DFT results

[r²SCAN] LiAlPb2O6 [R3]: volume per atom = 11.5 Å3/atom
[GGA-PBEsol] LaYAg3Zn [Cm], +1% biaxial strain in the (100) plane: volume per atom = 21.8 Å3/atom